First-principles data

the aqueous oxidation of the Ge-Si bond of GeH(SiH3)2-SiH3 (a cluster model of SiGe) by ClO⁻, 3 further explicit waters, etchant at 1 mol/L, multistep oxidation; ωB97M-V/SMD//B3LYP-D4 (remark: this method missed its lab check); Gibbs energy of the reactant complex relative to the separated reactants (25 °C): 36.8 kJ/mol; Gibbs energy of the first transition state relative to the separated reactants (Si-O forms, 25 °C): 41.5 kJ/mol; Gibbs energy of the intermediate relative to the separated reactants (with the bond whole, 25 °C): 38.4 kJ/mol; Gibbs energy of the second transition state relative to the separated reactants (Ge-O forms, Ge-Si breaks and O-Cl breaks, 25 °C): 51.5 kJ/mol; Gibbs energy of the product complex relative to the separated reactants (25 °C): -373.5 kJ/mol
HfO2/SiO2 on Si(001), Si atom (bonded to 4 Si at 2.34 to 2.38 Å; 2.7 Å from the defect's centre; 1.8 Å into the Si from the Si/SiO2 interface at the channel's upper face) at interstitial H (charge -1; 0.9 Å into the Si from the Si/SiO2 interface at the channel's upper face) in a stack; HSE06 ΔSCF (remark: atoms' shifts narrowly missed their lab check; one small model of the interface; the frozen core made Si's shifts 12% too large in test molecules); core-level Si 2p binding-energy shift (relative to the mean line inside the Si without the defect): -0.88 eV
the reaction SiH3Cl* → SiH2Cl* + H* on Si-terminated CoSi2(111) precovered with 2.7 Me-amd per nm², 1.49 nm² cell, Me-amd: N,N'-dimethylacetamidinate; r2SCAN+rVV10//rev-vdW-DF2 (remark: not checked against measurements; the layer rearranges into a lower form than its reference; the layer has a lower arrangement that the search missed); reaction energy (each species adsorbed separately): -1.33 eV
added Re atom in a-Ru70Ta30, inserted into the largest voids, then relaxed, average over sites; r2SCAN (remark: a learned potential made the glass); Bader charge of Re (at rest): -0.23 e; Bader volume of Re (at rest): 16.4 Å³; magnetic moment of Re (at rest): 0 μB; distance from Re to its nearest atom (at rest): 2.50 Å
amorphous phase of In-Ga-Zn-O with 4:1:1 cation stoichiometry, O atom (bonded to 4 In at 2.06 to 2.32 Å), melt-quench model no. 5, without defects; LAK on r2SCAN geometries (remark: such values missed their lab check; a learned potential made the glass; the sign means little, as η is near 1); quadrupole coupling C_Q of ¹⁷O: 2.02 MHz
rutile SnO2 [P4_2/mnm], zinc incorporated on the tin sublattice, charge -1, spin 1/2, about Cs symmetry, nucleus: O with 2 Sn at 2.13 to 2.16 Å and 1 Zn at 2.28 Å, with the most spin; HSE06; net p spin on the atom (in its PAW sphere): 0.724 electrons
fluorinated bixbyite Y2O3(111), with 9.3 F per nm², recoil ejection of O from the surface, 10.97 eV O recoil perpendicular to and away from the surface, site 0.35 Å below the outermost atom, 3 O–Y surface bonds, cell area 1.94 nm², 0 K, one run; r2SCAN molecular dynamics; force pulling the O back (at 50.41 fs): 0.55 eV/Å; force pulling the O back (at 62.06 fs): 0.37 eV/Å
N_O point defect close to the interface of amorphous Al2O3 on amorphous InGa3Zn2O8, 0.2 Å into the a-InGa3Zn2O8 from interface 1; r2SCAN (remark: one site in one model; the glass itself may hold the carrier; the same calculation in HSE06 missed its lab check); transition level above valence band of amorphous InGa3Zn2O8 (0/-1): 1.59 eV
the aqueous equilibrium [Ga(C3H4N2)2(H2O)4]³⁺ ⇌ [Ga(C3H4N2)2(OH)(H2O)3]²⁺ + H⁺, ligand, in any protonation state: pyrazole; r2SCAN-D4/SMD//B3LYP-D4 with no outer waters and a literature proton hydration energy (remark: the same calculation in ωB97M-V/SMD missed its lab check; the method's mean absolute error on like measurements is 4.0 log units); pKa at 25 °C: -2.3
sapphire (Al2O3), vanadium incorporated on the aluminum sublattice, charge 0, spin 1, about C3 symmetry, nucleus: V with 6 O at 1.94 to 2.03 Å, part of the defect and with the most spin; HSE06 (remark: not checked against measurements); quadrupole coupling eQVzz/h of ⁵¹V: -9.13 MHz; field-gradient asymmetry η: 0.00
zinc-blende GaAs [F-43m], O on As's site next to a vacancy of As, net spin 1 μB at charge -1 and 0 μB at charge -2, in a metastable form at charge -1; r2SCAN + one-dimensional multiphonon theory with HSE06 coupling (remark: one charge is never the lowest (negative U); the same atoms are lower as another defect; one vibration describes it poorly; the carrier changes its orbital on the way; such values missed their lab check badly, and real capture can be far faster); direct multiphonon capture cross-section at 300 K (electron capture at charge -1): 1.8e-17 cm²
monoclinic HfO2, pair made of lanthanum incorporated on the hafnium sublattice and niobium incorporated on the hafnium sublattice, minimum-energy configuration at every charge state; DD-r2SCAN (remark: not checked against measurements); relaxation volume (charge +1, Fermi level at the valence band top): 9.7 Å³; relaxation volume (charge +1, Fermi level at the conduction band bottom): 11.0 Å³
ordered Hf0.5Zr0.5O2 [Pc], pair made of aluminum incorporated on the zirconium sublattice and fluorine incorporated on the oxygen sublattice, polar orthorhombic phase, Hf and Zr in alternate (001) planes, charge -1, spin 1/2, on the O site with 1 Hf and 2 Zr at a mean 2.11 Å, about C1 symmetry, nucleus: O with 2 Zr at 2.11 to 2.31 Å and 2 Hf at 2.13 to 2.18 Å, 2.31 Å from the atom with the most spin; PBEsol on HSE06 geometries; isotropic ¹⁷O hyperfine coupling a: -5.27 MHz; axial ¹⁷O hyperfine coupling b (A∥ = a + 2b): -5.64 MHz; quadrupole coupling eQVzz/h of ¹⁷O: -0.96 MHz; net spin on the atom (in its Voronoi cell): 0.074 electrons
added Au atom in a-Si2N2O, defect charge 0, ensemble average over cells; r2SCAN (remark: a learned potential made the glass; charge or spin leaves the guest in some cells); Bader charge of Au (at the transition state of migration): 0.22 e; net spin moment (at the transition state of migration): 1 μB; distance from Au to its nearest atom (at the transition state of migration): 2.30 Å; strain energy of the glass (at the transition state of migration): 2.37 eV
amorphous SiO2 with 4.1 F/nm², ligand transfer F* + GeCl4 → Cl* + GeFCl3, which hands Cl to a top Si atom (originally bonded to 3 O and 1 F), 1.45 nm² surface cell; transition-state theory on HSE06-D3(BJ)//r2SCAN+rVV10 (remark: r2SCAN+rVV10 missed its lab check on barriers; one patch of a glass that a learned potential made; the surface is metastable, as it has a lower form); log10 of the rate of crossing the barrier in s⁻¹ (from the gas at 1 Torr, per free site, 150 °C): -17.9; log10 of the rate of crossing the barrier in s⁻¹ (from the gas at 1 Torr, per free site, 250 °C): -14.3; log10 of the rate of crossing the barrier in s⁻¹ (from the gas at 1 Torr, per free site, 350 °C): -11.8; log10 of the rate constant of crossing the barrier in s⁻¹ (from the adsorbed state, 150 °C): -13.9; log10 of the rate constant of crossing the barrier in s⁻¹ (from the adsorbed state, 250 °C): -9.0; log10 of the rate constant of crossing the barrier in s⁻¹ (from the adsorbed state, 350 °C): -5.6
amorphous In-Zn oxide (In:Zn = 2:1), In atom (neighbours O at 2.02, 2.10 and 2.30 Å; H at 1.90 Å; nearest metal In at 3.06 Å; 1.77 Å from the defect) at an O vacancy holding one H (charge 0; as H on metal; the missing O was bonded to 3 In; nearest metals In at 1.8 Å, In at 2.3 Å, In at 2.3 Å, Zn at 3.1 Å and In at 3.5 Å); HSE06 on r2SCAN geometries (remark: a learned potential made the glass; it may ionize in a larger cell; this form is never the stable one in HSE06); net s spin on the atom (in its PAW sphere): 0.028 electrons; net p spin on the atom (in its PAW sphere): 0.047 electrons; net d spin on the atom (in its PAW sphere): 0.012 electrons
sinoite (Si2N2O), phosphorus incorporated on the silicon sublattice, charge -1, C1 symmetry, local vibrational mode: the only one, mostly of atoms other than the defect's P, in a phonon gap; r2SCAN; share of the mode's kinetic energy (on an N 1.77 Å from the defect's P): 0.30; share of the mode's kinetic energy (on an N 1.78 Å from the defect's P): 0.15; share of the mode's kinetic energy (on a nearby Si): 0.10; share of the mode's kinetic energy (on the defect's P): 0.08; share of the mode's kinetic energy (on an O 1.60 Å from the defect's P): 0.08
amorphous oxide of In and Ga in the atomic ratio 1:2, O atom (bonded to 3 Ga; 3.14 Å from the defect) at an O vacancy holding two H (charge +2; as one H on metal and a hydroxyl; the missing O was bonded to 2 In and 1 Ga; nearest metals Ga at 1.9 Å, In at 2.3 Å, In at 2.4 Å, In at 3.4 Å and Ga at 3.5 Å); r2SCAN (remark: not checked against measurements; a learned potential made the glass; includes a lasting rearrangement of the glass; without the cell's charged background, about 0.2 eV higher per unit of positive charge; with the core hole its sign may differ); initial-state O 1s binding-energy shift (relative to its element's mean in the defect-free film): 0.23 eV; initial-state O 1s binding-energy shift (relative to the same atom without the defect): -0.14 eV
rutile TiO2, pair made of fluorine incorporated on the oxygen sublattice and an oxygen vacancy, charge +3, atom: F with 3 Ti at 2.07 to 2.17 Å and 3 O at 2.59 to 2.65 Å, part of the defect; PBEsol ΔSCF on r2SCAN geometries (remark: such values missed their lab check, which had only other elements); core-level F 1s binding-energy shift (relative to F on O's site at charge +1): 0.10 eV
SiC [F-43m], (100) slab, slab thickness 19.6 Å, cut between planes spaced 1.09 Å, one surface Si-terminated and the opposite C-terminated, 4.35 Å × 4.35 Å reconstructed cell; r2SCAN (remark: may depend on the slab's thickness; on a k-mesh that may miss the band edges); computed band gap of the slab (with its surface states): 0.17 eV
outward migration of H at the Si-terminated (10-11) surface of hexagonal MoSi2, hydrogen at 1.4 atoms/nm², resurfacing from the most favorable site at most 2.15 Å deep to the most favorable surface site; rev-vdW-DF2 (remark: not checked against measurements); overall barrier (without zero-point energy): 0.01 eV; zero-point correction to the barrier: -0.03 eV; rate prefactor (300 °C): 8.6e+12 s⁻¹
gas-phase reaction IrBr4 → IrBr3 + Br; CCSD(T)//PBE0-D3(BJ) (remark: not checked against measurements; a ground state's spin is unsure; the program warned about an electronic state); bond dissociation enthalpy at 298 K: 174.4 kJ/mol
V_O with NH added, near the amorphous La2O3/amorphous SiO2 interface, 1.8 Å into the a-La2O3 from interface 1; HSE06 (remark: one site in one model; the glass itself may hold the carrier; the passivant doesn't stay bonded at the defect; its depth differs with its charge; this method missed its lab check); transition level above valence band of amorphous La2O3 (0/-2): 3.98 eV
amorphous oxide of Ga and Zn in the atomic ratio 2:1, Zn atom (bonded to 4 O; 3.93 Å from the defect) at an O vacancy holding one H (charge +1; as H on metal; the missing O was bonded to 2 Ga and 1 Zn; nearest metals Zn at 1.9 Å, Ga at 2.0 Å, Ga at 2.5 Å, Ga at 3.1 Å and Ga at 3.2 Å); LAK on r2SCAN geometries (remark: such values missed their lab check; a learned potential made the glass); quadrupole coupling C_Q of ⁶⁷Zn: -26.7 MHz
earliest intermediate in the water-mediated cleavage of the Ge-Si bond joining Ge(SiH3)(OH)2 to SiH3 (a SiGe cluster model) in water, 4 further explicit waters, in pure water, associative path; at this point: adduct; ωB97M-V/SMD//B3LYP-D4; Ge-Si Wiberg bond order (bond to the leaving group): 0.93; intrinsic atomic orbital charge on the central Ge: 0.85 e; intrinsic atomic orbital charge on the leaving Si: 0.40 e
wurtzite ZnO [P63mc], Li on Zn's site next to a vacancy of O, charge 0, spin 1/2, about Cs symmetry, nucleus: O with 4 Zn at 1.94 to 2.00 Å, 3.22 Å from the atom with the most spin, mean of 2 alike; r2SCAN on HSE06 geometries (remark: this charge is never the stable one); quadrupole coupling eQVzz/h of ¹⁷O: -0.81 MHz; net spin on the atom (in its Voronoi cell): 0.034 electrons
polar orthorhombic HfO2 (space group 29) with cation-site In at 6.25% and compensating O vacancies on 1.56% of the O sublattice, on a (001) polar-phase template at -2% epitaxial strain, in its own energetically favored orientation, one Hf30In2O63 quasirandom configuration; HSE06 on r2SCAN+rVV10 geometries (remark: not checked against measurements); energy relative to the polar Pca21 film: -34.6 meV per formula unit
GaN, pair made of cadmium incorporated on the gallium sublattice and germanium incorporated on the gallium sublattice, charge 0, atom: N with 1 Ge at 1.83 Å, 2 Ga at 1.93 to 1.94 Å and 1 Cd at 2.22 Å, 1.8 Å from the defect; HSE06 ΔSCF on r2SCAN geometries (remark: such values missed their lab check); core-level N 1s binding-energy shift (relative to the perfect crystal): 0.01 eV
H interstitial close to the Ge(001)/GeO2 interface, site in a-GeO2 at 0.3 Å from interface no. 1, bound to 1 O in the +1 state and to 1 Ge in the -1 state; TASK (remark: one site in one model; includes a wider rearrangement of the stack; the H stays a proton, with its electrons on the stack's own atoms; not converged with the cell's size; the same calculation in HSE06 missed its lab check); effective correlation energy U (charge 0): -2.57 eV
amorphous In-Ga oxide (In:Ga = 1:1), O atom (bonded to 3 In at 2.01 to 2.10 Å), defect-free, quenched sample 6; r2SCAN with semicore states (remark: such values missed their lab check; a learned potential made the glass); quadrupole coupling C_Q of ¹⁷O: 5.43 MHz
amorphous oxide of In and Zn in the atomic ratio 1:2, O atom (bonded to 1 In and 3 Zn; 2.60 Å from the defect) at an O vacancy holding two H (charge 0; as two H on metals; the missing O was bonded to 1 In and 3 Zn; nearest metals Zn at 1.8 Å, In at 1.8 Å, Zn at 2.2 Å, Zn at 2.7 Å and In at 3.2 Å); r2SCAN (remark: not checked against measurements; a learned potential made the glass; with the core hole its sign may differ); initial-state O 1s binding-energy shift (relative to its element's mean in the defect-free film): 0.02 eV; initial-state O 1s binding-energy shift (relative to the same atom without the defect): 0.07 eV
Cl substituting for Mo at the coincidence interface of tetragonal MoSi2(110) with Ru(0001), one solute atom per 1.24 nm², matched at 7:19 surface cells, rotated by 4.2°, Ru strained by 1.6% and 1.3%; r2SCAN (remark: not checked against measurements; an idealized interface, with no sites tried inside the Ru); segregation energy from a substitutional site in bulk MoSi2 (negative if bound) (most stable site): -3.20 eV